Within r²SCAN+rVV10, a surface Hf atom (bonded to 6 O, and to Cl of the adsorbate; 3.3 Å below the adsorbate-free surface's top heavy atom) beside intact adsorbed SiMe3Cl on amorphous HfO2 surface at a coverage of 6.7 OH per nm² (surface coverage 0.84 nm⁻²) (remark: one small patch, and a learned potential made the glass) is found to have a smallest bonded Hf–O distance of 1.97 Å, a largest bond length d(Hf–O) of 2.26 Å and an interatomic distance of the Hf-Cl bond (substrate to adsorbate) of 3.07 Å.